Calculated properties

compound; symmetry; case; theory; remark; vertical PL energy, conduction band electron captured by the defect at q = +1 [eV]; vertical photoionisation energy for electron release from charge state 0 [eV]; Eem^vert (h⁺ capture, initial q = 0) [eV]; vertical photoionization energy for hole emission from charge state +1 [eV]
4H-silicon carbide; P63mc; vanadium dopant on a silicon site, at the k site of Si, total magnetic moment 0 μ_B for q = +1 and 1 μ_B for q = 0; HSE06; such energies were too low in their lab check; 1.72; 2.44; 0.70; 1.42